With TASK, we obtain for a Ga vacancy near the interface of Al2O3 on As-terminated In0.5Ga0.5As(001) (5.4 Å into the In0.5Ga0.5As from interface 2, the lower As-terminated (001) face of In0.5Ga0.5As against Al2O3, at a site bonded to 4 As) (remark: one site in one model; a metastable level in HSE06; the same calculation in HSE06 missed its lab check) a thermodynamic charge-state transition energy (-2/-3) from the valence band top of In0.5Ga0.5As of 0.58 eV.
With HSE06, we obtain for an As-vacancy defect near the interface of pseudomorphically strained In0.5Al0.5As on In0.5Ga0.5As(001) (8.1 Å deep in In0.5Al0.5As from interface 2, site coordinated by 2 Al and 2 In) (remark: one site in one model; one charge is only metastable; this method missed its lab check) a thermodynamic charge-state transition energy (+1/0) from the valence band top of In0.5Ga0.5As of 0.84 eV, a (+1/0) charge transition level below the CBM of In0.5Ga0.5As of -0.32 eV, a thermodynamic charge-state transition energy (+1/0) from the valence band top of In0.5Al0.5As of 1.06 eV, a (+1/0) charge transition level below the CBM of In0.5Al0.5As of 0.27 eV, a thermodynamic charge-state transition energy (+1/-1) from the valence band top of In0.5Ga0.5As of 0.75 eV and a (+1/-1) charge transition level below the CBM of In0.5Ga0.5As of -0.23 eV.